Computed values

Cu<sub>2</sub>ScSn<sub>2</sub>Y (P3m1); r2SCAN; lightness in the CIE L*a*b* color space 78; colour parameter a* 0.00; yellowness (b*) 7; CIELAB chroma C* 7
Y2BiSb (I41/amd); r2SCAN+rVV10; lightness in the CIE L*a*b* color space 69; colour parameter a* 0.00; yellowness (b*) 0.00; CIELAB chroma C* 0.00
CaCu<sub>2</sub>Sb<sub>2</sub> (P4/nmm); r2SCAN; lightness in the CIE L*a*b* color space 72; colour parameter a* -4; yellowness (b*) -8; CIELAB chroma C* 8
Ca<sub>3</sub>GePt<sub>8</sub> (R3m); r2SCAN; lightness in the CIE L*a*b* color space 80; colour parameter a* 0.00; yellowness (b*) 2; CIELAB chroma C* 2